DFT results

Compound, Symmetry, Case, Method, Remark, Result, experimental value
FeCuB8, C2/m, -, GGA-PBEsol, -, N(E) within ~0.2 eV of EF 0.214 states/eV per atom, -
SiGe, #194, -, GGA-PBEsol, -, N(E) within ~0.2 eV of EF 0.367 states/eV per atom; average vF 11.01 10⁵ m/s; energy difference ΔE with respect to the P-6m2 phase 242.1 meV per atom, -
Co5RuTaNb, #25, under 7.5 GPa, WC, -, N(E) within ~0.2 eV of EF 0.961 states/eV per atom, -
In3La, #221, -, PW91, -, N(E) within ~0.2 eV of EF 0.516 states/eV per atom; G_VRH 24.82 GPa; VRH Young's modulus 63.34 GPa; C11 77.44 GPa; C12 32.02 GPa; C44 26.33 GPa, -
TiCoK2O4, #25, under 12 GPa, GGA-PBEsol, doubtful, N(E) within ~0.2 eV of EF 0.153 states/eV per atom; spin polarization around the Fermi energy 0.72 %; largest atomic spin magnetic moment 0.239 Bohr magnetons, -
HfWTe4, #187, -, rev-vdW-DF2, -, N(E) within ~0.2 eV of EF 0.301 states/eV per atom, -
SnSiGe2, #156, -, DFT-LDA, -, N(E) within ~0.2 eV of EF 0.063 states/eV per atom, -
SnSi3C2Ge2, Pm, -, GGA-PBEsol, "doubtful: the k-mesh, or the interpolation on it, may be too coarse", N(E) within ~0.2 eV of EF 0.243 states/eV per atom, -
HNiS2, #63, -, GGA-PBE, -, N(E) within ~0.2 eV of EF 0.300 states/eV per atom, -
Al3RuCoNi, #99, -, r²SCAN, -, N(E) within ~0.2 eV of EF 0.372 states/eV per atom, -
C49 zirconium disilicide, -, -, revPBE, -, N(E) within ~0.2 eV of EF 0.219 states/eV per atom, -
Ti3TaSi4, #47, -, WC, -, N(E) within ~0.2 eV of EF 0.592 states/eV per atom, -
vanadium nitride (VN), #194, "(0001)-plane biaxial strain: +1.5%, cell clamped out of plane", GGA-PBE, -, N(E) within ~0.2 eV of EF 0.428 states/eV per atom; energy relative to the unstrained structure 8.563 meV per atom; average in-plane stress (tensile positive) 10.46 GPa, -
Co2CuAl, P-6m2, on the lattice of Co2AgAl, GGA-PBE, -, N(E) within ~0.2 eV of EF 1.212 states/eV per atom; average vF 1.952 10⁵ m/s; spin polarization around the Fermi energy -65.20 %; largest atomic spin magnetic moment 1.445 Bohr magnetons; polarization-averaged intraband plasma energy 4.577 eV; unscreened plasma energy in the basal plane 4.565 eV, -
CdCuPI, #25, under 1 GPa, DFT-LDA, -, N(E) within ~0.2 eV of EF 0.452 states/eV per atom; average vF 4.352 10⁵ m/s, -
MoTaS2Se2, #156, -, SCAN, -, N(E) within ~0.2 eV of EF 0.414 states/eV per atom, -
Ti2P3I3, #6, cell parameters taken from Hf2P3I3, r²SCAN+D3(BJ), doubtful, N(E) within ~0.2 eV of EF 0.294 states/eV per atom, -
Ti2ZrHfSi4, #6, -, GGA-PBEsol, -, N(E) within ~0.2 eV of EF 0.283 states/eV per atom, -
Al4Ba, #139, -, GGA-PBEsol, -, N(E) within ~0.2 eV of EF 0.268 states/eV per atom; m.p. 1264 K, "melting point 1090 °C, or 1363 K"
CoPtNi2Si4, Pm, -2% biaxial strain in the (001) plane, r²SCAN, -, N(E) within ~0.2 eV of EF 0.282 states/eV per atom; energy relative to the unstrained structure 11.68 meV per atom; average in-plane stress (tensile positive) -7.529 GPa, -
LiPtGa2, Fm-3m, -, GGA-PBE, -, N(E) within ~0.2 eV of EF 0.230 states/eV per atom; average vF 10.70 10⁵ m/s, -
WVO5, #38, -, GGA-PBEsol, -, N(E) within ~0.2 eV of EF 0.388 states/eV per atom; spin polarization around the Fermi energy 66.07 %; largest atomic spin magnetic moment 0.523 Bohr magnetons, -
Hf5C2N3, #166, (0001)-plane biaxial strain: -1.2%, GGA-PBE, -, N(E) within ~0.2 eV of EF 0.228 states/eV per atom; energy relative to the unstrained structure 6.129 meV per atom; average in-plane stress (tensile positive) -6.767 GPa, -
WMoN2, Pmm2, "+1.5% uniaxial strain along [100], other dimensions held", WC, -, N(E) within ~0.2 eV of EF 0.535 states/eV per atom; average vF 5.263 10⁵ m/s, -
K2NiF4-type distrontium ruthenate, -, -, GGA-PBE, -, N(E) within ~0.2 eV of EF 0.507 states/eV per atom; spin polarization around the Fermi energy 9.48 %; largest atomic spin magnetic moment 0.191 Bohr magnetons, -
NbTaPdS6, -, "2D slab, +1.5% uniaxial strain along the shortest lattice vector", GGA-PBEsol, -, "N(E) within ~0.2 eV of EF 0.150 states/eV per atom; energy relative to the unstrained structure 2.341 meV per atom; in-plane uniaxial stress (+ tensile, − compressive) 1.567 N/m", -
YLu, #166, -, GGA-PBEsol, -, N(E) within ~0.2 eV of EF 1.403 states/eV per atom; average vF 3.351 10⁵ m/s; energy difference ΔE with respect to the P-6m2 phase 23.43 meV per atom, -
rock-salt silicon carbide, -, (001)-plane biaxial strain: +1%, GGA-PBE, -, N(E) within ~0.2 eV of EF 0.149 states/eV per atom; energy relative to the unstrained structure 1.982 meV per atom; average in-plane stress (tensile positive) 3.819 GPa, -
SbTaAs2Cl2, #156, -, GGA-PBE, -, N(E) within ~0.2 eV of EF 0.772 states/eV per atom, -
Ta2NbW3, Cmmm, -1% biaxial strain in the (001) plane, GGA-PBEsol, -, N(E) within ~0.2 eV of EF 0.698 states/eV per atom; energy relative to the unstrained structure 3.617 meV per atom; average in-plane stress (tensile positive) -3.418 GPa, -
Cu2AgCo, #123, under 5 GPa, GGA-PBEsol, -, N(E) within ~0.2 eV of EF 0.815 states/eV per atom; spin polarization around the Fermi energy -67.46 %; largest atomic spin magnetic moment 1.594 Bohr magnetons, -
TiLaO2Se, #123, cell parameters taken from LaTiO2S, DFT-LDA, -, N(E) within ~0.2 eV of EF 0.374 states/eV per atom, -